DFT results

Ca6N2SbAs [Fm-3m, cubic] by PBE => calculated density 3.441 g/cm³, nearest-neighbor distance averaged over all atoms 2.612 angstrom, unit-cell edge length a 9.647 angstrom, mean bond length at the Sb site for 12-fold coordination 3.411 angstrom, mean bond length at the As site for 12-fold coordination 3.411 angstrom
Sc6Al3InN10 [Amm2, orthorhombic] by r²SCAN => calculated density 4.667 g/cm³, nearest-neighbor distance averaged over all atoms 2.122 angstrom, unit-cell edge length a 4.426 angstrom, lattice parameter b 4.427 angstrom, length of lattice vector c 21.99 angstrom, mean bond length at the In site for 6-fold coordination 2.261 angstrom